When Mg2CdSn2Te5 (space group R3m) (at the lattice parameters of Mg2CdZn2Te5) is calculated with HISS, the theoretical lowest direct bandgap is 1.062 eV.
When PbCdSTe (space group P3m1) is calculated with AFQMC, the atomisation energy per atom is 2.868 eV/atom.